Formula, Symmetry, Functional, Result
BaBi2Nb2O9, "Cmc21, No. 36", r²SCAN, "electrons per atom (filled shells, Ba 5p) 5.9; band centre from the valence band top (filled shells, Ba 5p) -9.97 eV; electrons per atom (filled shells, Bi 6s) 1.7; band centre from the valence band top (filled shells, Bi 6s) -7.87 eV; electrons per atom (filled shells, Bi 6p) 1.3; band centre from the valence band top (filled shells, Bi 6p) -3.09 eV"
TiTa4S10, "R3m, No. 160", r2SCAN+rVV10, bulk modulus 52 GPa